DFT results

## Ta₂CS₂ [R3m]
PBE results
formation energy: -0.69 eV/atom

## KCaRhH₆ [F-43m]
r2SCAN results
volume: 11.8 Å³/atom